DFT results

Task: estimate the BLYP result for MgO2 (space group Pa-3).
Answer: mean atomic volume 9.9 Å3/atom

Q: What does PBEsol give for MgZnSe₂ (magnesium zinc selenide) (space group P4̄m2)?
A: The mean atomic volume is 24.2 Å3/atom.

Task: estimate the LDA result for BaCu₄Sb₂ (barium copper antimonide) (space group Cmmm).
Answer: mean atomic volume 19.7 Å3/atom

Q: What does PET-MAD-S 1.6 (machine-learned potential) give for TiMo₂VSi₄ (titanium molybdenum vanadium silicide) (space group Pmm2)?
A: The mean atomic volume is 14.1 Å3/atom.

Q: What does PET-MAD-S 1.6 (machine-learned potential) give for IrCuAl6 (space group P4/mmm)?
A: The mean atomic volume is 14.2 Å3/atom.

Q: What does PBEsol give for LaCu (space group Pnma)?
A: The mean atomic volume is 23.5 Å3/atom.

Q: What does HSE06 give for intermetallic Cu₂In (space group R3m)?
A: The mean atomic volume is 16.1 Å3/atom.

Task: estimate the SevenNet-0 (machine-learned potential) result for PdNi₃Si₄ (palladium nickel silicide) (space group Amm2).
Answer: mean atomic volume 12.4 Å3/atom